DFT results

With PBE+D3(BJ), we obtain for monoclinic TiCl4 (titanium tetrachloride) (space group No. 13) a lowest optical phonon at the zone centre (negative if imaginary) of 46.26 cm⁻¹, a mean electronic relative permittivity of 3.982 and a long-wavelength refractive index (mean over directions) of 1.995. Calculations on orthorhombic Ti2TaNbAl12 (space group No. 47) with SevenNet-l3i5 (machine-learned potential) yield a lowest optical phonon at the zone centre (negative if imaginary) of 98.82 cm⁻¹.